Calculations on Li2PbS2 [P-3m1] with r2SCAN+rVV10 yield an average volume per atom of 20.0 Å3/atom.

With DFT (r2SCAN), we obtain for Ba2ZnSe3 [Pnma] a theoretical density of 5.31 g/cc, a signed distance to the hull of all other phases (positive above) of -5 meV atom⁻¹ and a cohesive energy of the solid of 4.07 eV atom⁻¹.